First-principles data

- intermetallic BaSrAg4 in No. 71: r2SCAN resistivity–mean free path product along the worst axis 29.9 ×10⁻¹⁶ Ω m²
- C12H16Cl2N2Si in No. 2: r2SCAN+rVV10 splitting of the top two valence bands 0.01 eV
- BaAgTeCl in No. 129: HSE06 calculated energy gap 2.2 eV
- Na2HF in R-3m: r2SCAN size of the H NMR quadrupolar coupling CQ 0.0012 MHz, highest H NQR frequency 0.0009 MHz, principal component of the electric field gradient at the fluorine site -0.27 ×10²¹ V/m², EFG asymmetry parameter η at the F site 0.00
- rubidium protactinium plutonium sulfide (Rb2PaPu2S6) in No. 12: r2SCAN+rVV10 electron band mass 21.00 m_0
- C7H10N6O8S in P-1: r2SCAN+rVV10 principal component of the electric field gradient at the sulfur site 21.3 ×10²¹ V/m², EFG asymmetry parameter η at the S site 0.52, size of the S NMR quadrupolar coupling CQ 35.8 MHz, highest S NQR frequency 18.7 MHz
- intermetallic Au5Sn in No. 2: r2SCAN real part of the dielectric constant at a wavelength of 633 nm -18, imaginary part of the relative permittivity at 633 nm 13
- NiAuTe2 in R-3m: r2SCAN+rVV10 magnitude of the Ni spin magnetic moment with spin-orbit coupling 0.72 μB
- intermetallic MgCrPd6 in No. 123: r2SCAN plasma frequency ωp 3.60 eV, Fermi velocity vF (rms) 2.66 ×10⁵ m/s, ρλ 12.6 ×10⁻¹⁶ Ω m², lowest plasma frequency ωp 3.16 eV, ωp,max 3.81 eV, ρλ product along the best axis 11.7 ×10⁻¹⁶ Ω m²
- lithium strontium bromide (Li4SrBr6) in No. 63: r2SCAN bromine 4p occupation number per atom 5.7, occupied Br 4p band centre relative to the VBM -1.28 eV
- beryllium aluminate (BeAl2O4) in No. 62: r2SCAN electron band mass 0.44 m_0
- zirconium tin silicide (Zr5Sn3Si) in No. 193: r2SCAN principal component of the electric field gradient at the tin site -11.6 ×10²¹ V/m², EFG asymmetry parameter η at the Sn site 0.65, principal component of the electric field gradient at the silicon site 3.90 ×10²¹ V/m², EFG asymmetry parameter η at the Si site 0.00
- Sc8Te4Se3S in No. 166: r2SCAN density of states at the Fermi level 0.43 per eV per atom
- LiTeO2Cl in No. 11: r2SCAN+rVV10 formation energy per atom -1.4 eV atom⁻¹
- KC6OF5·2H2O in No. 15: r2SCAN+rVV10 shear modulus μ 6.4 GPa, Young's modulus E 17.7 GPa, Poisson ratio (ν) 0.37, calculated density 2.06 g/cc, B 22.7 GPa, A^U 2.8
- defect chalcopyrite cadmium gallium telluride: r2SCAN+rVV10 electron band mass 0.36 m_0
- CrCmTeO6 in No. 163: r2SCAN+U principal component of the electric field gradient at the oxygen site 9.63 ×10²¹ V/m², EFG asymmetry parameter η at the O site 0.66, size of the O NMR quadrupolar coupling CQ 5.96 MHz, highest O NQR frequency 1.67 MHz
- rubidium thallium indium fluoride (Rb2TlInF6) in No. 225: r2SCAN average QTAIM charge of Rb 0.92 e, average QTAIM charge of Tl 0.89 e, average QTAIM charge of In 2.16 e, average QTAIM charge of F -0.82 e
- YZrIr4 in F-43m: r2SCAN bare Drude plasma energy 3.64 eV, position of the lowest plasmon resonance 7.98 eV, −ε1/ε2 at 633 nm 0.00, solar absorptance αs (opaque) 34 %, daylight transmission at 10 nm thickness 9 %, mean imaginary dielectric constant ε₂ due to interband transitions at wavelengths of 800 to 2500 nm 53
- intermetallic Sr2MgCu4Ga3 in No. 115: r2SCAN density of states at the Fermi level 0.53 per eV per atom
- manganese chromium telluride (Mn3Cr2Te8) in No. 164: r2SCAN+rVV10 minimum manganese–tellurium bond distance d_min 2.72 Å, minimum chromium–tellurium bond distance d_min 2.75 Å
- rhodium plutonium oxide (Rh3PuO6) in No. 65: r2SCAN magnitude of the Pu spin magnetic moment with spin-orbit coupling 3.64 μB
- intermetallic Zr2IrCu in No. 11: r2SCAN mean imaginary dielectric constant ε₂ due to interband transitions at wavelengths of 800 to 2500 nm 44
- SbOCl in C2/m: r2SCAN+rVV10 shifted to the HSE06 gap n∞ 1.98, optical permittivity ε_opt 3.92, RI at 589 nm 2.05, optical anisotropy Δn in the long-wavelength limit 0.221, birefringence at 589 nm 0.266, νd 20